Task: estimate the r2SCAN result for KTmSiS4 [P2_1, #4].
Answer: atomic volume 24.4 Å3/atom

Task: estimate the r2SCAN result for In3(BF4)2 [R-3m, #166].
Answer: atomic volume 17.3 Å3/atom

Q: What does r2SCAN give for TaFeRu2 [Fm-3m, #225]?
A: The atomic volume is 14.5 Å3/atom.

Q: What does r2SCAN give for V6CrSi [Amm2, #38]?
A: The atomic volume is 12.8 Å3/atom.

Task: estimate the r2SCAN result for CsAg2HgF8 [P-1, #2].
Answer: atomic volume 17.7 Å3/atom

Task: estimate the r²SCAN+U+rVV10 result for Cs2TlCu2Cl6 [C2/m].
Answer: atomic volume 29.5 Å3/atom

Task: estimate the r²SCAN+U result for MgCoCm2O6 [P2_1/c, #14].
Answer: atomic volume 11.2 Å3/atom

Task: estimate the r2SCAN result for NbVMn [Amm2].
Answer: atomic volume 14.6 Å3/atom

Task: estimate the r2SCAN result for LiAtO3 [P6_3, #173].
Answer: atomic volume 12.6 Å3/atom

Task: estimate the r²SCAN+U result for NiFeTa4O12 [Cmmm, #65].
Answer: atomic volume 11.5 Å3/atom

Task: estimate the r2SCAN result for Th3PN6 [Cmc2_1, #36].
Answer: atomic volume 15.1 Å3/atom

Q: What does r²SCAN+U give for A-site-ordered perovskite TmCu3Mn4O12?
A: The atomic volume is 9.5 Å3/atom.

Q: What does r2SCAN give for ScZrRuRh [P4mm, #99]?
A: The atomic volume is 17.0 Å3/atom.

Task: estimate the r2SCAN result for NbCoB3 [Cmcm, #63].
Answer: atomic volume 8.7 Å3/atom

Q: What does r2SCAN give for RhPtGe2 [Pmc2_1, #26]?
A: The atomic volume is 15.7 Å3/atom.

Task: estimate the r²SCAN+rVV10 result for AuGaSe2 [Cc, #9].
Answer: atomic volume 23.8 Å3/atom